DFT results

Crystal	Space group	Case	Theory	Remark	EA [eV]	experiment
tetragonal Rb$_{2}$NiBr$_{4}$Cl$_{2}$	I4/mmm	(101) face, 17.3 Å film	SG4	-	5.61	-
monoclinic HfPt$_{4}$S$_{4}$Se$_{6}$	Cm	two-dimensional crystal, 2 layers	optB88-vdW	doubtful	4.87	-
monoclinic Pt$_{3}$SeS$_{5}$	Cm	two-dimensional crystal, 2 layers	rev-vdW-DF2	doubtful	4.51	-
rhombohedral WSTe	R3m	two-dimensional crystal, 4 layers	rVV10	doubtful	3.33	-
layered hexagonal MgMoN$_{2}$	-	(11$\bar{2}$0) face, 4.3 Å film	r²SCAN+D3(BJ)	-	3.82	-
In5P3Sb2	C2	(100) surface, 19.4 Å film	DFT-LDA	-	3.72	-
triclinic NbSe$_{2}$Cl$_{2}$	P$\bar{1}$	two-dimensional crystal, 1 layer	HSE12s	-	3.85	-
GaAl4P4As	Cm	(010) surface, 7.8 Å film	TM	-	4.29	-
rhombohedral ZrSHCl	R3m	two-dimensional crystal, 1 layer	rev-vdW-DF2	doubtful	4.73	-
trigonal ordered Hg$_{0.25}$Zn$_{0.75}$S$_{0.25}$Te$_{0.75}$	P3m1	(11$\bar{2}$0) face, 10.6 Å film	GGA-PBEsol	-	3.93	-
triclinic NbSe$_{2}$IBr	P$\bar{1}$	two-dimensional crystal, 2 layers	r²SCAN+rVV10	-	4.15	-
Cd2SSe	Pmmn	(010) surface, 11.0 Å film	r²SCAN+rVV10	-	4.84	-
rhombohedral AuGaS$_{2}$	R$\bar{3}$m	(11$\bar{2}$0) face, 7.2 Å film	GGA-PBEsol	-	4.29	-
MgCd2Zn2S5	Cm	(010) surface, 5.9 Å film	HISS+SOC	-	3.24	-
monoclinic CdClI	P2$_{1}$/m	two-dimensional crystal, 2 layers	DFT-LDA	-	4.18	-
tetragonal Cs$_{2}$TiBr$_{5}$I	I4mm	(100) face, 15.3 Å film	GGA-PBEsol	-	4.79	-
monoclinic SrMn$_{2}$F$_{6}$	C2/m	(010) face, 6.1 Å film	r2SCAN meta-GGA	not the ground state	1.75	-
monoclinic YInI$_{6}$	C2	two-dimensional crystal, 3 layers	optB86b-vdW	-	4.84	-
orthorhombic BaSrCdAs$_{2}$	Cmc2$_{1}$	(110) face, 8.7 Å film	HSE06 hybrid DFT	-	1.91	-
CaPS3	-	sheet	HSE06 hybrid DFT	-	3.63	-
cubic SnPo	F$\bar{4}$3m	(110) face, 12.7 Å film	r2SCAN meta-GGA	-	4.36	-
monoclinic NaSO$_{2}$	P2/c	(001) face, 5.8 Å film	HSE06 hybrid DFT	-	1.34	-
Cd4ZnTe5	Cm	(010) surface, 6.8 Å film	N12	-	3.45	-
BeHgZnS3	Imm2	(100) surface, 7.4 Å film	GGA-PBEsol	-	4.13	-
cubic FeSeS	P2$_{1}$3	(001) face, 5.5 Å film	DFT-LDA	-	4.73	-
Si	C2/m	(010) surface, 7.7 Å film, hydrogen-capped	HISS	-	2.83	-
tetragonal HfS	I4$_{1}$md	(110) face, 11.9 Å film	HSEsol	-	2.74	-
BaGaAlTe4	P4/nbm	(100) surface, 12.6 Å film	HSE12	-	3.66	-
orthorhombic SnS	Cmc2$_{1}$	two-dimensional crystal, 5 layers	HSE06 hybrid DFT	-	3.26	SnS (Pnma): electron affinity 3.65 eV (single crystal, 300 K, XPS and IPES)
orthorhombic Cu$_{2}$O	Cmcm	(100) face, 7.4 Å film	r2SCAN meta-GGA	-	4.19	Cu2O (Pn-3m): electron affinity 3.1 eV (approximate value)
monoclinic Sn$_{2}$Si$_{5}$C	Cm	(010) face, 3.9 Å film	HISS	doubtful: this k-mesh is coarse for a metal	4.14	-
Cs5H4Br	C2/m	(110) surface, 13.0 Å film	r2SCAN meta-GGA	-	0.41	-